Simulation summary

r2SCAN+rVV10 gives triclinic C18H20MnN4O6S2 (P-1, no. 2) a C11 of 27.9 GPa, a C12 of 20.9 GPa, a C13 of 19.6 GPa, a C22 of 67.9 GPa, a C23 of 31.6 GPa and a C33 of 26.6 GPa. r2SCAN+rVV10 predicts that triclinic MgSb2F12 (P-1, no. 2) has a C45 of -0.1 GPa, a C46 of -1.9 GPa and a C56 of -5.4 GPa. DFT-r2SCAN gives TiNb2C3 (C2/m) a C11 of 575 GPa, a C12 of 145 GPa, a C13 of 168 GPa, a C22 of 572 GPa, a C23 of 172 GPa and a C33 of 547 GPa. DFT-r2SCAN predicts that Cs2Tl2PtO6 (C2/m) has a C44 of 13.3 GPa, a C55 of 17.1 GPa, a C66 of 37.5 GPa, a C15 of -4.2 GPa, a C25 of -0.5 GPa and a C35 of -4.8 GPa. r2SCAN+rVV10 predicts that orthorhombic potassium gold bromide K4AuBr3 (Cmmm, no. 65) has a C44 of 4.4 GPa, a C55 of 19.7 GPa and a C66 of 4.6 GPa. DFT-r2SCAN gives orthorhombic nickel cobalt sulfide Ni6Co3S8 (Imm2, no. 44) a C44 of 54.2 GPa, a C55 of 49.7 GPa and a C66 of 31.9 GPa. r2SCAN+U predicts that triclinic nickel rhodium fluoride NiRhF4 (P-1, no. 2) has a C24 of -4.4 GPa, a C25 of -13.0 GPa, a C26 of 14.1 GPa, a C34 of 8.9 GPa, a C35 of -5.0 GPa and a C36 of -2.2 GPa. r2SCAN+rVV10 predicts that orthorhombic tin selenide SnSe2 (Ibam, no. 72) (remark: elastically unstable) has a C44 of 2.0 GPa, a C55 of -1.4 GPa and a C66 of 11.7 GPa. DFT-r2SCAN predicts that MgAuF5 (P-1) has a C44 of 41.0 GPa, a C55 of 25.4 GPa, a C66 of 22.7 GPa, a C14 of 12.0 GPa, a C15 of -1.9 GPa and a C16 of -1.5 GPa. DFT-r2SCAN predicts that monoclinic IrGeAs (P21/c, no. 14) has a C46 of 0.1 GPa. DFT-r2SCAN gives tetragonal intermetallic Sr2Rh3PdGa4 (P-4m2, no. 115) a C11 of 146 GPa, a C12 of 68.9 GPa, a C13 of 90.2 GPa, a C33 of 141 GPa, a C44 of 35.8 GPa and a C66 of 32.9 GPa. DFT-r2SCAN gives Pd4Pt2Au (C2/m) a C11 of 271 GPa, a C12 of 184 GPa, a C13 of 156 GPa, a C22 of 223 GPa, a C23 of 170 GPa and a C33 of 246 GPa. DFT-r2SCAN predicts that KSH (P21/m) has a C11 of 22.8 GPa, a C12 of 17.8 GPa, a C13 of 5.3 GPa, a C22 of 28.6 GPa, a C23 of 7.1 GPa and a C33 of 36.3 GPa. DFT-r2SCAN predicts that Ag2S2O7 (P-1) has a C24 of -4.4 GPa, a C25 of 5.2 GPa, a C26 of -4.5 GPa, a C34 of -7.1 GPa, a C35 of 9.7 GPa and a C36 of 0.7 GPa. DFT-r2SCAN predicts that K2Hg7 (P-3m1) has a C11 of 24.1 GPa, a C12 of 15.2 GPa, a C13 of 16.3 GPa, a C33 of 29.4 GPa, a C44 of 7.9 GPa and a C14 of 3.1 GPa. DFT-r2SCAN gives tetragonal intermetallic BaCa2Zn3 (P4/mmm, no. 123) a C11 of 48.3 GPa, a C12 of 22.7 GPa, a C13 of 22.6 GPa, a C33 of 49.3 GPa, a C44 of 19.4 GPa and a C66 of 29.3 GPa.